## Zr₂Co₂Au (P4/mbm)
r²SCAN results
largest sphere-integrated spin magnetisation: 1.27 μB
avg. spin splitting (VBM − 1 eV to VBM): 0.068 eV
average spin splitting within 1 eV above the conduction band minimum: 0.067 eV
maximum current spin polarization: 48 %
total energy of the lowest non-AM ordering minus that of the lowest AM ordering: 13 meV per magnetic atom

## Zr₈C₄O (P4̄m2)
r²SCAN results
mean Zr Bader volume: 16.6 Å^3
mean C Bader volume: 15.2 Å^3
mean O Bader volume: 12.0 Å^3

## MgTaNi₄ (F4̄3m)
r²SCAN results
real permittivity ε′ at 633 nm: -3.3
dielectric loss factor ε″ at 633 nm wavelength: 22

## Cs2LiTaSe4 (Fddd)
r2SCAN+rVV10 results
energy above the convex hull: 0.0 meV/atom
cohesive energy (E_coh): 4.14 eV per atom
density: 4.62 g/cm³
formation energy with SOC: -1.352 eV per atom